According to r2SCAN on HSE06 geometries, the Li_Al–Ti_Al complex in wurtzite AlN (charge +1, spin 1, about C1 symmetry, nucleus: Al with 4 N at 1.87 to 1.89 Å, 1.89 Å from the atom with the most spin) (remark: the ground state is unsure) has a ²⁷Al CQ of 3.55 MHz and a spin density integrated over the atom's Voronoi cell of -0.003 electrons.
At the PBEsol on r2SCAN+rVV10 geometries level, t-PbZr0.5Ti0.5O3(001) (space group P4mm) between Ir-terminated IrAl(001) electrodes in short circuit (17 cation planes thick, ending in (Zr,Ti)O2, ordered alloy, CsCl-type IrAl strained to fit the film, abrupt single-domain model) (remark: the same calculation in r2SCAN+rVV10 missed its lab check; the electrode is strained by up to 5.7%; sensitive to the k-mesh; carriers spilled into the film in r2SCAN+rVV10, so barriers and fields reflect a pinned band edge, not the interface; includes any change in the interface's bonding) shows a Φn(P away from electrode) − Φn(P toward electrode) of 1.19 eV.
At the DFT-PBEsol level, N on S's site next to interstitial H in 2H-WS2 (P63/mmc) (2H polytype, at the measured lattice, charge 0, C3v symmetry) shows a N–H bond length at the defect of 1.029 Å.
At the PBEsol on HSE06 geometries level, the Sc_Si defect in 4H-SiC (4H polytype, charge 0, spin 1/2, on the quasi-cubic site of Si, about Cs symmetry, nucleus: Si with 4 C at 1.87 to 1.88 Å, 1.87 Å from the atom with the most spin, mean of 3 alike) (remark: the isotropic part lacks core polarization) shows an A_iso(²⁹Si) of 13.9 MHz and an anisotropic ²⁹Si hyperfine constant b (A∥ = a + 2b) of -0.81 MHz.
At the r2SCAN-D4/SMD//B3LYP-D4 level, hydrolysis of the Si–O bond in the SiO2 cluster model Si(OH)2F-OSiH3 by H2O in aqueous solution (6 further explicit waters, in pure water, associative path) (remark: this method missed its lab check) shows a Gibbs energy change ΔG for forming the prereaction complex from the separated reactants at 25 °C of 1.4 kJ/mol, a Gibbs energy of activation Δ‡G for TS1 measured from the isolated reactants (formation of the Si-O bond, 25 °C) of 33.6 kJ/mol, a relative free energy ΔG of the adduct IM1 at 25 °C (separated reactants taken as zero) of 24.1 kJ/mol, a Gibbs free energy of the second intermediate (adduct) relative to the separated reactants at 25 °C of 32.3 kJ/mol, a ΔG(INT3, adduct) vs. separated reactants at 25 °C of 41.6 kJ/mol and a G(product complex) − G(separated reactants) at 25 °C of 11.2 kJ/mol.
At the DFT-HSE06 level, the Pd_Sn defect in cassiterite (SnO2) (charge +1, spin 1/2, about C2v symmetry, nucleus: Sn with 6 O at 2.06 to 2.07 Å, 3.71 Å from the atom with the most spin, mean of 2 alike) (remark: the isotropic part lacks core polarization) shows a tin-119 hyperfine tensor eigenvalue with the smallest absolute value of 2.88 MHz, a ¹¹⁹Sn HFC tensor principal value (second largest in magnitude) of 4.35 MHz and a largest-magnitude ¹¹⁹Sn A-tensor principal component of 4.35 MHz.
According to optB88-vdW//rev-vdW-DF2, H abstraction from CH3CH2OH* forming CH2CH2OH* and H* on Ir(111) functionalized with 3.1 acac per nm² (1.61 nm² cell, acac: acetylacetonate) (remark: the same calculation in rev-vdW-DF2 missed its lab check on clean surfaces' barriers; the layer has a lower arrangement that the search missed; the layer rearranges into a higher form than its reference, and a lower one may exist; the search may have missed a lower arrangement of the layer) has an activation barrier relative to the adsorbed reactant of 1.19 eV and a saddle-point energy with respect to the gaseous reactant of 0.72 eV.
At the r2SCAN+rVV10//rev-vdW-DF2 level, solid Ru(C9H15N2Si)2(cod) (C9H15N2Si has SMILES Cc1cc[n-]c(=N[Si](C)(C)C)c1) (molecular crystal, space group C2/c, 4 formula units per primitive cell) (remark: the same calculation in rev-vdW-DF2 missed its lab check on differences between like compounds) shows a sublimation energy excluding zero-point and thermal contributions of 171.2 kJ/mol and a ΔH_sub(298 K) estimated as ΔE_static − 2RT of 166.2 kJ/mol.
According to rev-vdW-DF2 on r2SCAN+rVV10 geometries, one H2 molecule in amorphous phase of Y2O3 (at one cell's bottleneck, in a ring of 4 Y and 4 O atoms, centred 1.95 Å from the nearest atom of the undisturbed glass, closest contact H to O 1.77 Å) (remark: not checked against measurements; a learned potential made the glass; for the intact gas, which may also react with the glass) has a bottleneck energy of the easiest permeation path through the glass, relative to the permeant in vacuum of 0.72 eV and a migration barrier from the lowest-energy site to the highest saddle point on the most favorable path through the glass of 0.67 eV.
At the r2SCAN+rVV10 level, the reaction AlH3* → Al vacancy + AlH3(g) at a top Al atom (originally bonded to 6 F) on 6-fold site of α-AlF3(01-12) (1.92 nm² cell) (remark: not checked against measurements) shows an energy change on desorption of the etch product of 4.45 eV.
According to TASK, O on N's site with added H near the interface of Si3N4 on the polar faces of Al0.25Ga0.75N (4.1 Å into the Al0.25Ga0.75N from interface 1, the metal face, (0001), of Al0.25Ga0.75N against Si3N4) (remark: one site in one model; a metastable level in HSE06; the passivant doesn't stay bonded at the defect; the same calculation in HSE06 missed its lab check) has a (+1/0) charge transition level above the VBM of Al0.25Ga0.75N of 0.80 eV.
According to RPBE on r2SCAN geometries, vacancy-assisted Pt migration in NiSi2 (Fm-3m, #225) (on Si's site, paired with a vacancy of Si) (remark: the same calculation in r2SCAN missed its lab check; a lower, disordered structure isn't counted; may not be converged with the cell's size; an upper bound) has an activation energy of diffusion at a fixed vacancy concentration of 1.74 eV.
According to DD-RSH-CAM, the W_Ge defect in ordered GeSe0.25S0.75 (P-1, #2) (an ordered alloy, on the 2i site with 3 S neighbours at a mean 2.44 Å) (remark: spin-orbit coupling matters here, and is left out; less sure for a partly filled d or f shell) has a (+1/0) defect level above the top of the valence band of 0.80 eV and a (+1/0) defect level below the bottom of the conduction band of 0.77 eV.
At the ωB97M-V with measured sublimation enthalpies level, the reaction MoO2(acac)2(g) + 5/6 NH3(g) → Mo(s) + 7/4 Hacac(g) + 5/4 CO(g) + 5/12 N2(g) + 5/4 H2O(g) (Hacac: acetylacetone (enol), acac: acetylacetonate) (remark: this method missed its lab check) shows a heat of reaction at 298 K (ΔH) of 0.97 eV.
At the r2SCAN on HSE06 geometries level, N on O's site next to Zn on Al's site in α-Al2O3 (R-3c) (charge -1, spin 1/2, about C1 symmetry, nucleus: Al with 5 O at 1.89 to 1.95 Å and 1 N at 1.94 Å, 1.94 Å from the atom with the most spin) (remark: the isotropic part lacks core polarization) shows a ²⁷Al isotropic hyperfine coupling constant of -18.8 MHz and a ²⁷Al dipolar hyperfine coupling b (A∥ = a_iso + 2b) of 0.92 MHz.
According to LDA on r2SCAN+rVV10 geometries, a free-standing (101) film of 6 cation layers cut from tetragonal (P42/nmc) Hf0.5Zr0.5O2 (indexed on a 3.6 × 3.6 × 5.2 Å cell, Hf and Zr in alternate planes, bare, doped with 2 In for Hf and 1 O vacancy per 45 Å² cell, dopants in the middle layers) (remark: not checked against measurements; the doped film is only metastable; includes a rearrangement of a face) has an In solution energy with bixbyite In2O3 as the In source and monoclinic HfO2 as the sink of 0.664 eV per In and a magnitude of the doping-induced change in the vacuum-level step of 0.30 eV.
At the DFT-PBEsol level, the band of the symmetric N-C stretch of CH3 bonded to N (the lower in wavenumber of 2 such; one mode per cell) at the reacting site after the step HfCp(NMe2)3 → Hf(C5H5)(NMe2)2* + NMe2* on clean p(2×2)-reconstructed Si(100) surface with asymmetric dimers (1.2 nm² cell) (remark: not checked against measurements; the product may have lower forms; rough, from few k-points) shows an in-plane infrared intensity Ix + Iy per cell of 88 km/mol.
According to r2SCAN with HSE06 band edges, the Mg_i defect in ordered Ga0.75Al0.25P (P-43m, #215) (an ordered alloy) (remark: a lower state may be missing) has a (+2/0) defect level above the top of the valence band of 1.78 eV and a (+2/0) defect level below the bottom of the conduction band of 0.50 eV.
According to PW6B95-D3(BJ)//ωB97X-D3(BJ), the gas-phase formation of RhBr(CO)2 and CH3CHCH2 from Rh(CH2CHCH2)(CO)2 and HBr by protonolysis (remark: the same calculation in ωB97M-V missed its lab check on transition metals' reaction enthalpies) has an enthalpy of reaction at 298 K of 7.5 kJ/mol.
At the DFT-HSE06 level, an In dangling bond (backed by two P and one O) with Si in place of the In near the interface of Al2O3 on In-terminated InP(001) (0.3 Å into the InP from interface 2, the lower cation-terminated (001) face of InP against Al2O3) (remark: one site in one model) shows a total spin moment in charge state -1 of 1 μB, a d_min of the Si atom (bond to P, q = -1) of 2.327 Å, an IAO charge of the Si atom, charge state -1 of 0.09 e and a Hirshfeld spin moment of the Si atom carrying the most spin, charge state -1 of 0.54 μB.
According to optB86b-vdW on r2SCAN geometries, Cr_i migration in RuSi (Pm-3m, #221) (remark: not checked against measurements; too small to resolve in some methods) has a migration energy for three-dimensional diffusion of 0.06 eV and a diffusion barrier between interstitial sites, excluding paths that rest on a host atom's site of 0.06 eV.
According to DFT-HSE06, the Al_C–C_i complex in diamond (C) (in its lowest form at each charge) has a defect relaxation volume for q = 0 of 18.8 Å3, a minimum dE_f/dε over defect orientations for biaxial tensile strain in the (001) plane, charge state 0 of -1259 meV/%, a biaxial strain coefficient of the defect formation energy ((001) plane, tensile positive), highest value over all orientations, charge state 0 of -701 meV/%, a dE_f/dε for uniaxial stress ∥ [110] (ε > 0 in tension, q = 0, min. over orientations) of -663 meV/% and a maximum ∂E_form/∂ε over orientations, uniaxial tension along [110] with lateral relaxation, charge state 0 of -294 meV/%.
According to PBEsol on rescaled r2SCAN geometries, an isolated 1.87 nm thick (110) slab of OsSi (Pm-3m, #221) (9 atomic layers, 300 K, current along [001]) (remark: not checked against measurements) has a width-normalized ballistic conductance of 16.0 G₀/nm, a ballistic conductance normalised to cross-sectional area of 0.662 ×10¹⁵ S/m², a per-area ballistic conductance ratio (G/A)/(G/A)_bulk of 1.49 and a conductivity relative to bulk at the same constant relaxation time of 0.928.
According to r2SCAN+rVV10, a C atom (in C6H14N; bonded to H, N and 2 C; C-N 1.47 Å, C-C 1.53 to 1.54 Å) of the adsorbed product of the step SiH3* → SiH2* + H* (earlier: SiH3(NiPr2) dissociates at its bond to NiPr2) on bare anatase TiO2(101) (coverage 0.86 per nm²) (remark: the product may have lower forms) has a bonded C–H distance of 1.10 Å and a height relative to the topmost heavy atom of the surface before adsorption of 2.0 Å.
According to r2SCAN molecular dynamics, the recoil ejection of F from the surface of bare a-HfO2 modified by 2:1 F-for-O replacement (0.8/nm²) (kick along the outward normal to the F atom, which has 2 F-Hf bonds to the surface and lies 0.57 Å below the highest atom, 1.19 nm² cell at 0 K, one trajectory after a recoil of 9.467 eV) (remark: the fragment may still share charge with the slab where its flight was stopped; a learned potential made the glass) has an increase in potential energy at t = 5.58 fs of 0.86 eV, an increase in potential energy at t = 11.57 fs of 2.29 eV, an increase in potential energy at t = 17.05 fs of 3.38 eV, an increase in potential energy at t = 24.31 fs of 4.47 eV, an increase in potential energy at t = 32.37 fs of 5.31 eV and an increase in potential energy at t = 41.22 fs of 5.88 eV.
At the LAK level, Mg on Al's site in a stack of amorphous Al2O3 between Mo(110) electrodes with 6.2 more O per nm² (9.4 Å from the electrode's outer plane at interface 2, in the amorphous Al2O3, at a site bonded to 4 O, 8.9×10¹³ per cm²) (remark: one site in one model; a lone defect's would differ; not checked against measurements) shows a formation energy at the electrode's Fermi level (against hcp Mg and fcc Al) of 1.02 eV.
According to DFT-r2SCAN, Se on O's site in β-Ga2O3 (C2/m) (on the O site with 3 Ga neighbours at a mean 1.91 Å, net spin 1 μB at charge +1 and 0 μB at charge 0) (remark: one charge is never the lowest (negative U); such barriers missed their lab check, and real ones can be far lower) has an Eb,n (classical, CC diagram, q = +1 before capture) of 0.50 eV and a ΔEb for e⁻ capture (Marcus), initial charge state +1 of 0.64 eV.
At the DFT-HSE06 level, the Ga_Mg–Ga_Mg complex in B1 MgO (charge +1, spin 1/2, about C2v symmetry, nucleus: O with 5 Mg at 2.08 to 2.12 Å and 1 Ga at 2.16 Å, 2.16 Å from the atom with the most spin, mean of 2 alike) (remark: this charge is never the stable one) shows a ¹⁷O HFC principal value Aii (lowest in magnitude) of -113 MHz, a ¹⁷O A-tensor eigenvalue of intermediate magnitude of -113 MHz, a ¹⁷O HFC principal value Aii (greatest in magnitude) of -145 MHz and a core contribution to the ¹⁷O Fermi contact term of 6.54 MHz.
At the r2SCAN+rVV10 on rescaled r2SCAN geometries level, oxygen trapped by the carbon vacancy in TiC (Fm-3m, #225) (O next to 6 Ti, including the vacancy's formation, O taken from H2O with release of H2, removed C referred to the pure element) (remark: not checked against measurements) shows a solution energy without ZPE correction of -2.12 eV and a zero-point-corrected dissolution energy (zero-point term from r²SCAN) of -2.34 eV.
At the HSE06 on r2SCAN geometries level, an H atom (neighbours In at 1.89 Å (which has 4 O), In at 2.12 Å (5 O); nearest O at 2.73 and 2.84 Å) at an O vacancy holding one H (charge +1; as H on metal; the missing O was bonded to 3 In and 1 Zn; nearest metals In at 2.1 Å, In at 2.2 Å, In at 2.6 Å, Zn at 3.3 Å and In at 3.4 Å) in amorphous oxide of In and Zn in the atomic ratio 5:1 (remark: such values missed their lab check, which had only other elements; a learned potential made the glass) shows an electric quadrupole coupling constant C_Q of the ²H nucleus of 0.033 MHz and an electric field gradient asymmetry parameter of 0.70.
According to PBEsol ΔSCF on HSE06 geometries, a Si atom (bonded to 1 O at 1.70 Å and 2 Si at 2.42 to 2.43 Å; 0.0 Å from the defect's centre; 0.1 Å into the Si from the Si/SiO2 interface at the channel's lower face) at a Si dangling bond (backed by two Si and one O) (charge -1; 0.1 Å into the Si from the Si/SiO2 interface at the channel's lower face) in a stack of Hf0.5Zr0.5O2-on-SiO2 dielectric stack on the (001) surface of silicon (remark: atoms' shifts narrowly missed their lab check; one small model of the interface; the frozen core made Si's shifts 12% too large in test molecules) has a Si 2p CLS vs. the same atom with the defect absent of -1.37 eV, an initial-state contribution to the Si 2p core-level shift relative to the same atom without the defect of -1.04 eV and a Si 2p chemical shift due to final-state effects, relative to the same atom in the defect-free system of -0.33 eV.
According to rev-vdW-DF2, a SiH4 adsorbate on Si-terminated NbSi2(10-12) bearing 16.9 Nb atoms nm⁻² (1.53 nm² cell) (remark: the surface itself rearranges; the layer rearranges into a lower form than its reference; an adsorbed state may be short-lived; it may split as it lands; the layer is metastable) has a Bader charge on the adsorbate (net) of -1.25 e, an adsorption-induced work function change of 0.05 eV and a top harmonic vibrational frequency of the adsorbed species of 2107 cm^-1.